DFT results

## AuCaGaIn [Cmc2_1], (110) slab, 4.2 Å thin film
PBEsol results
work function: 3.1 eV

## AuInSb [P3m1], (11-20) slab, 8.1 Å thin film
LDA results
remark: doubtful
work function: 4.6 eV

## NaBH3 [P-1], (100) surface, 14.3 Å film
HSE06 results
remark: doubtful: a missing or small moment may come from starting with too little spin, or none
work function: 4.0 eV

## ScS [P63/mmc], (11-20) surface, 5.4 Å film
r2SCAN results
work function: 2.8 eV

## GeIrTi [P-6m2], (11-20) slab, 6.4 Å thin film
HSEsol results
work function: 4.5 eV

## ZrCu2Ga [P63/mmc], (10-10) surface, 3.6 Å film
PBEsol results
work function: 3.8 eV

## HfMg2Zn3, (101)-oriented film, approximately 12 Å thick, {310} in cubic notation, with indium replacing the outermost magnesium
PBEsol results
work function: 4.4 eV

## Al2Nb2Ti3 [R-3m], (0001) slab, 13.3 Å thin film
PBEsol results
work function: 3.2 eV

## Mg4Zn5Zr [P4/mmm], (110) slab, 6.8 Å thin film
HSE06 results
work function: 4.0 eV

## BCr [Cmcm], (100) slab, 4.3 Å thin film
r2SCAN results
work function: 4.5 eV
lab value: BCr (Cmcm): work function = 3.03 eV (298 K)

## Pt8Ti [I4/mmm], (100) slab, 8.3 Å thin film
HSE06 results
work function: 5.3 eV

## La2Pd2Te [P4/mbm], (100) slab, 7.8 Å thin film
r2SCAN results
work function: 2.6 eV